| Formula | Case | Theory | Remark | Result |
|---|---|---|---|---|
| interstitial O at the coincidence interface of Al3Sc(111) with Si-terminated 3C-SiC(111) | one solute per 1.16 nm² of interface, lattice-matched at 4:13 surface cells with a 13.9° twist, mismatch strain of 4.1% and 4.1% taken up by SiC | RPBE | not checked against measurements; an idealized interface, with no sites tried inside the SiC | segregation energy from an interstitial site in bulk Al3Sc (negative if bound) (most stable site) -1.28 eV |
| 4H-carborundum | vanadium-for-carbon substitution, polytype 4H, cubic-like (k) C position, uncharged, 3 unpaired e⁻, V displaced on relaxation to an interstitial-like position next to the vacated site, 1E20 defects/cm3 | HSE06 (partly with r²SCAN force constants) + T-matrix and Boltzmann transport | the same calculation in r2SCAN missed its lab check; leaves out scattering by the defect's spin or reorientation; from a small supercell, whose images affect the defect strongly | mean phonon-defect scattering rate from the force-constant change alone (2 THz) 0.28 ns⁻¹; mean phonon-defect scattering rate from the force-constant change alone (3 THz) 1.6 ns⁻¹; mean phonon-defect scattering rate from the force-constant change alone (4 THz) 6.0 ns⁻¹; mean phonon-defect scattering rate from the force-constant change alone (6 THz) 66 ns⁻¹; mean phonon-defect scattering rate from the force-constant change alone (8 THz) 200 ns⁻¹; mean phonon-defect scattering rate from the force-constant change alone (12 THz) 180 ns⁻¹ |
| reaction CH* → C* + H* on Si/Ti-terminated C54-TiSi2(131) (axes a < b < c) | - | optB88-vdW//rev-vdW-DF2 | not checked against measurements; the surface itself rearranges | reaction energy (each species adsorbed separately) 0.70 eV |
| transition state of the gas-phase reaction Al(CH3CH(CH3)O)(CH3)2 + Si(OCH3)(OSiH3)3 → Al(CH3CH(CH3)O)(CH3O)(CH3) + Si(CH3)(OSiH3)3 | singlet path; second reactant: a molecular model of a methoxy group; surface modeled: silica | ωB97X-D3(BJ) | - | Si-C distance (forming bond) 2.04 Å; Si-C Mayer bond order (forming bond) 0.82 |